DFT results

GGA-PBEsol run on Co, film, in (001) orientation,, about 10 Å thick, with Ir for the outermost Co finished: mean distance to the nearest neighbour = 2.446 Å, height between the outermost atoms = 8.993 Å, distance from a replaced site to the nearest atom of the rest of the film = 2.567 Å
r2SCAN+rVV10 run on AlN (space group F-43m), (110) surface, 9.3 Å film finished: electron affinity = 2.77 eV [experimental value: AlN (phase not stated): electron affinity = 1.9 eV (clean surface, approximate)]
r²SCAN run on monoclinic Hf2GeSiO8 (space group C2/m) finished: formation energy = -3.01 eV/atom
GGA-PBEsol run on perovskite BaZrS3 (space group Pnma), (100) surface, 7.1 Å film finished: surface energy = 0.55 J/m2